First-principles data

gaseous Co(dmamp)3, dmamp: 1-dimethylamino-2-methyl-2-propoxo by ωB97M-V//PBE0-D3(BJ) (remark: a ground state's spin is unsure) -> relative energy of the triplet spin state with respect to the quintet 7.5 kJ mol⁻¹, energy of the broken-symmetry singlet relative to the quintet 57.3 kJ/mol
gaseous Fe(dmamp)2, dmamp: 1-dimethylamino-2-methyl-2-propoxo by ωB97M(2)//PBE0-D3(BJ) (remark: a ground state's spin is unsure) -> relative energy of the triplet spin state with respect to the quintet -18.3 kJ mol⁻¹, energy of the broken-symmetry singlet relative to the quintet 24.1 kJ/mol
gaseous Fe(nacnac)2, nacnac: N,N'-dimethyl-2,4-pentanediiminato by PBE0-D3(BJ) (remark: a ground state's spin is unsure) -> relative energy of the triplet spin state with respect to the quintet 44.9 kJ mol⁻¹, energy of the broken-symmetry singlet relative to the quintet 81.2 kJ/mol